{"formula": "tetragonal BaSrTi2O6", "sg": "No. 123", "case": "P4/mmm order with 33% unlike pairs", "xc": "r2SCAN", "remark": "doubtful: it includes the strain energy of another functional's geometry", "ΔE vs. I4mm order [meV atom⁻¹]": -6.898}
{"formula": "orthorhombic KLi2AuO2", "sg": "No. 44", "xc": "PBE", "ΔE vs. I4mm order [meV atom⁻¹]": 269.0}
{"formula": "orthorhombic SrYCoO4", "sg": "No. 63", "case": "Amm2 order with 78% unlike pairs", "xc": "r2SCAN", "remark": "doubtful: it includes the strain energy of another functional's geometry", "ΔE vs. I4mm order [meV atom⁻¹]": 33.97}
{"formula": "tetragonal YSc2In2N5", "sg": "No. 139", "xc": "PET-OMAD-S (machine-learned potential)", "ΔE vs. I4mm order [meV atom⁻¹]": -9.972}